Within HSE06 on r2SCAN geometries, interstitial silicon (Si_i) diffusion in cubic hafnium nitride (HfN) (space group Fm-3m) (remark: not checked against measurements; a hybrid on so coarse a k-mesh is unreliable in a metal) is found to have a 3D migration barrier of 3.53 eV.
Within LAK + Landauer transport, the hcp Hf (21-32) twin boundary (remark: the same calculation in r2SCAN missed its lab check; the boundary changed form in its last relaxation) is found to have an AR of 2.52 fΩ m², an average electron reflection coefficient of 56.2 % and a Landauer conductance divided by cross-sectional area of 0.2233 ×10¹⁵ S/m².
Within harmonic transition-state theory on optB88-vdW//rev-vdW-DF2, SiH2F* → SiHF* + H* on the Si-terminated tetragonal WSi2(112) surface (remark: the same calculation in rev-vdW-DF2 missed its lab check on barriers; the surface itself rearranges) is found to have a log10 of the reverse rate constant in s⁻¹ at 300 °C, per site at unit coverages of 5.0.
Within PBEsol ΔSCF on r2SCAN+rVV10 geometries, a Cl atom (bonded to Si; one of 2 alike) of intact adsorbed SiHCl3 on clean amorphous InGaZnO4 (areal coverage of 0.86 per square nanometer) (remark: not checked against measurements; one small patch, and a learned potential made the glass; partly dissociated, with a bond stretched by over 18%; at best metastable, as a reacted form is lower) is found to have a Cl 2p3/2 binding energy minus that of Cl bonded to Si in gaseous SiHCl3 of -0.89 eV.
An O atom (bonded to 1 In, 1 Ga and 1 Zn; 3.35 Å from the defect) at interstitial H (charge +1; as a hydroxyl; nearest metals Ga at 2.4 Å, In at 2.6 Å, In at 2.7 Å, In at 2.8 Å and In at 3.1 Å) in amorphous mixed oxide of indium, gallium and zinc in the atomic proportions 2:1:3 was studied in r2SCAN (remark: not checked against measurements; a learned potential made the glass; without the cell's charged background, about 0.2 eV higher per unit of positive charge; with the core hole its sign may differ), where its O 1s XPS binding energy shift (initial-state approximation) referenced to the mean of all O sites in the defect-free film equals -0.09 eV and its ΔE_B(O 1s, initial state) with respect to the same site in the defect-free cell equals 0.14 eV.
Within r2SCAN on r2SCAN+rVV10 geometries, a C atom (in C4H10Ga; bonded to 3 H and C; C-C 1.53 Å) of reacted GaEt3 (split into C4H10Ga (on Mo) and C2H5 (on Mo)) on bare Mo(110) slab (areal coverage of 0.89 per square nanometer) (remark: other products may be lower) is found to have a ground-state Bader charge of C of 0.04 e.
Within rev-vdW-DF2//r2SCAN+rVV10, N2O adsorbed on the α-quartz SiO2 (0001) surface (9.7 geminal silanols nm⁻²) (molecular adsorbate, areal density 0.70 nm⁻²) (remark: the same calculation in r2SCAN+rVV10 missed its lab check) is found to have an adsorption energy (negative if bound) of -0.17 eV.
Within optB88-vdW//r2SCAN+rVV10, the reaction HfCl4 → HfCl3* + Cl* at a full inhibitor layer of butanethiol (bound by BuSH → C4H9S* + ½ H2; 5.7 per nm²), less one molecule per cell, on bare Ru(0001) (1.57 nm² cell) (remark: not checked against measurements) is found to have an energy of the adsorbed products relative to the separated reactants of -0.82 eV.